Calculated properties

Crystal & Symmetry & Case & Theory & Incompressibility [GPa] \\
\hline
Al6MoO12 & R-3 & - & MACE-MPA-0+D3(BJ) (machine-learned potential) & 222 \\
BiO4Ta & I41/amd & - & PET-MAD-S 1.6 (machine-learned potential) & 117 \\
HIOSr & C2/m & on the lattice of SrHOBr & r2SCAN meta-GGA & 47 \\
AlCuNi & Imma & - & MACE-MPA-0 (machine-learned potential) & 122 \\
BiCa2CsO5 & Immm & - & DFT (PBEsol) & 94 \\
Al4As3GaN2 & I-4m2 & - & r2SCAN meta-GGA & 108 \\
Au7Ga2In2 & C2/m & - & DFT (PBEsol) & 102 \\
CoSi3Zr2 & P63/mmc & - & SevenNet-0 (machine-learned potential) & 172 \\
AuBa6Ni & P-31c & - & PET-OMat-S (machine-learned potential) & 11 \\
K2Te5 & C2/m & - & r2SCAN meta-GGA & 17 \\
Al2GaSe3 & C2/m & - & SevenNet-0+D3(BJ) (machine-learned potential) & 22 \\
RbSe2Ti & C2/c & - & PET-OMat-S (machine-learned potential) & 12 \\
HfNb5VN7 & I4mm & - & MACE-MPA-0 (machine-learned potential) & 294 \\
InNiPd2 & P4/mmm & - & DFT (PBEsol) & 172 \\
AgAu9In2 & I4/mmm & I4/mmm order with 67% unlike pairs & SevenNet-0 (machine-learned potential) & 115 \\
LiC2O2 & C2/m & - & MACE-MPA-0 (machine-learned potential) & 47 \\
CdH4K2 & I4/mmm & on the lattice of K2MgH4 & SevenNet-0 (machine-learned potential) & 29 \\
InSr2 & P-62m & - & r2SCAN meta-GGA & 23 \\
NV2 & I41/amd & - & MACE-MPA-0 (machine-learned potential) & 195 \\
CoGdGe3 & I4mm & - & SevenNet-l3i5 (machine-learned potential) & 100 \\
Cu2InSn & Pmmn & started as Pmmn & DFT (PBEsol) & 92 \\
Cu2InGaSe4 & I-4 & - & r2SCAN meta-GGA & 27 \\
BiInO3 & Pnma & - & DFT (PBEsol) & 147 \\
MnNi7 & R-3m & - & PET-OMat-S (machine-learned potential) & 193 \\
Al13C2 & R-3m & - & DFT (PBEsol) & 70 \\
MgGeAs2 & P-4m2 & - & PET-OMat-S (machine-learned potential) & 50 \\
BCdMg2N3 & P63/mmc & - & PET-OMAD-S (machine-learned potential) & 101 \\
CoTa2W2 & I4/mmm & on the lattice of Ta2W2Ru & PET-OMat-S (machine-learned potential) & 198 \\
HgTe3Zn2 & Imm2 & - & AM05 & 41 \\
Li2MgCl2Br2 & Cmmm & - & SevenNet-0+D3(BJ) (machine-learned potential) & 34 \\
Pd5Al & Cmmm & - & PET-OMat-S (machine-learned potential) & 163 \\
MnCrB8 & P2/m & - & r2SCAN meta-GGA & 281 \\